Computed values

Formula	System	Functional	Remark	Result
clean copper (111) surface	trichloro(cyclopentadienyl)hafnium adsorbed on a full inhibitor layer of acetic acid (bound by AcOH → C2H3O2* + ½ H2; 6.7 per nm²), less one molecule per cell,, 1.48 nm² cell	r2SCAN+rVV10	the adsorbed precursor has a lower state, perhaps behind a barrier	shortest H(molecule)–H(inhibitor) distance 2.25 Å; vertical position of the precursor's Hf atom relative to the topmost non-hydrogen atom of the unperturbed layer, positive above 2.5 Å; Bader charge of the adsorbate 0.01 e
clean ruthenium (0001) surface	bis(cyclopentadienyl)dimethylhafnium adsorbed on a full inhibitor layer of acetic acid (bound by AcOH → C2H3O2* + ½ H2; 7.6 per nm²), 1.57 nm² cell	r2SCAN+rVV10	-	shortest H(molecule)–H(inhibitor) distance 2.13 Å; vertical position of the precursor's Hf atom relative to the topmost non-hydrogen atom of the unperturbed layer, positive above 4.5 Å; Bader charge of the adsorbate 0.00 e
clean tungsten (110) surface	tetrakis(tert-butoxo)hafnium adsorbed on a full inhibitor layer of butanethiol (bound by BuSH → C4H9S* + ½ H2; 6.1 per nm²), 1.48 nm² cell	r2SCAN+rVV10	-	shortest H(molecule)–H(inhibitor) distance 2.30 Å; vertical position of the precursor's Hf atom relative to the topmost non-hydrogen atom of the unperturbed layer, positive above 4.4 Å; Bader charge of the adsorbate 0.01 e
amorphous SiO2 film surface with an areal OH density of 4.1/nm²	trihydrido(trimethylamine)aluminium adsorbed on a full inhibitor layer of (dimethylamino)trimethylsilane (bound by SiMe3(NMe2) + H* → SiC3H9* + C2H7N; 2.8 per nm²), 1.45 nm² cell	r2SCAN+rVV10	one patch of a glass that a learned potential made; the slab has a lower form	shortest H(molecule)–H(inhibitor) distance 2.33 Å; vertical position of the precursor's Al atom relative to the topmost non-hydrogen atom of the unperturbed layer, positive above 1.9 Å; Bader charge of the adsorbate 0.01 e
pristine (100) surface of TiN	bis(ethylcyclopentadienyl)ruthenium adsorbed on a full inhibitor layer of phenylphosphonic acid (bound by PhPO3H2 → PC6H6O3* + ½ H2; 4.5 per nm²), 1.78 nm² cell	r2SCAN+rVV10	its electronic state is in doubt	shortest H(molecule)–H(inhibitor) distance 2.16 Å; vertical position of the precursor's Ru atom relative to the topmost non-hydrogen atom of the unperturbed layer, positive above 3.3 Å; Bader charge of the adsorbate 0.00 e